First-principles data

orthorhombic Sc2Nb2SnGe in No. 74 | r²SCAN | density of states within about 0.4 eV of the Fermi energy 0.737 states/eV per atom | highest Γ-point phonon frequency of the simulation cell 260.9 1/cm
cubic Ti4N in No. 221 | vdW-DF-cx | density of states within about 0.4 eV of the Fermi energy 0.983 states/eV per atom
Ti2Bi5Se12 in C2/m | rVV10 | density of states within about 0.4 eV of the Fermi energy 0.392 states/eV per atom
trigonal Ti4NbS5Se5 in No. 156 | r2SCAN+rVV10 | density of states within about 0.4 eV of the Fermi energy 0.351 states/eV per atom